Computed values

crystal & symmetry & case & functional & remark & result \\
\hline
Mg₃O₈V₂ & #64 & +1% biaxial strain in the (001) plane & r²SCAN & - & energy relative to the unstrained cell 1.529 meV/atom; mean in-plane stress, positive in tension 2.193 GPa \\
AsCa₄OP & #107 & - & PET-OMat-S+D3(BJ) (machine-learned potential) & - & lowest optical phonon at the zone centre (negative if imaginary) 103.7 cm⁻¹; mean lattice thermal conductivity at 300 K 2.217 W/(m K); lattice thermal conductivity across the c axis at 300 K 2.501 W/(m K); lattice thermal conductivity along the c axis at 300 K 1.652 W/(m K); mean lattice thermal conductivity at 300 K with a single isotope of each element 2.230 W/(m K) \\
AgC₂SbTi₄ & #187 & - & r²SCAN & doubtful & electron-phonon coupling constant λ 0.541 \\
GaHgSSe & #160 & - & r2SCAN+D3(BJ) & - & density 6.663 g/cm³; mean distance to the nearest neighbour 2.487 Å; lattice constant a 3.728 Å; mean distance from the Hg site to its 4 nearest neighbours 2.597 Å \\
Al4C2SSe & I-4 & - & PBEsol & - & bulk modulus 111 GPa \\
InGa3Al2P6 & Pmm2 & - & PBEsol & - & lowest optical phonon at the zone centre (negative if imaginary) 62.53 cm⁻¹ \\
AuPSr₂ & #160 & - & PBEsol & - & shear modulus (Hill average) 16.81 GPa; Young's modulus (Hill average) 43.37 GPa; energy relative to the Fm-3m structure 83.29 meV/atom; Poisson's ratio (Hill average) 0.290; longitudinal speed of sound in a polycrystal 3.221 km/s \\
Ti2N & R-3m & on the lattice of Mo2N & PBEsol & - & lowest optical phonon at the zone centre (negative if imaginary) 220.0 cm⁻¹ \\
O₃SiZn & #161 & - & GW (G0W0@r2SCAN) & - & computed band gap 6.40 eV \\
NbAgIn2 & P4/mmm & - & LDA & - & formation energy -0.03 eV per atom \\
antiperovskite Ca₃OSn & - & +1.5% biaxial strain in the (110) plane & PET-OMat-S+D3(BJ) (machine-learned potential) & without LO-TO splitting & highest zone-center phonon 296 cm⁻¹ \\
Nb₂PtTi & #131 & - & PET-OMat-S (machine-learned potential) & - & shear modulus (Hill average) 78.49 GPa; Young's modulus (Hill average) 205.7 GPa; elastic constant C11 324.8 GPa; elastic constant C12 119.6 GPa; elastic constant C13 104.5 GPa; elastic constant C33 323.2 GPa \\
CaF₆KSc & #174 & - & PET-MAD-S 1.6 (machine-learned potential) & - & bulk modulus 92 GPa \\
Cu₂Na₂Te₄Zr & #12 & - & HSE06 & - & formation energy -0.81 eV per atom \\
HfSeH2 & Pmn21 & - & r²SCAN & - & lattice constant a 3.486 Å; lattice constant b 5.001 Å; lattice constant c 5.493 Å; density 8.998 g/cm³; mean distance to the nearest neighbour 2.138 Å \\
BiTe₃ & #123 & - & N12-SX & - & computed band gap 0.00 eV \\
AlPt₃ & #225 & on the lattice of Cu3Al & rev-vdW-DF2 & - & lowest optical phonon at the zone centre (negative if imaginary) 156.6 cm⁻¹ \\
AlNZr₆ & #148 & - & MACE-MPA-0 (machine-learned potential) & - & bulk modulus 103 GPa \\
Al₂As₃GaInSb & #8 & - & PET-OMat-S (machine-learned potential) & - & volume 26.6 Å³ per atom \\
IMgO₆Tl & #149 & - & HLE17 & - & electron effective mass 0.26 electron masses \\
IKO₆Sr₂ & #148 & - & PBEsol & - & lowest optical phonon at the zone centre (negative if imaginary) 100.1 cm⁻¹; mean electronic relative permittivity 3.324; long-wavelength refractive index (mean over directions) 1.823; birefringence (extraordinary less ordinary index) 0.015 \\
Pd₃Ru & #221 & - & LDA & - & volume 13.9 Å³ per atom \\
BiCe₂O₂ & #139 & - & HSE06 & doubtful: it relaxed to a cell whose proportions differ from the given one's by over 8% & computed band gap 0.00 eV \\
SSc₂SeTe & #10 & - & r2SCAN+rVV10 & - & computed smallest direct gap 0.498 eV \\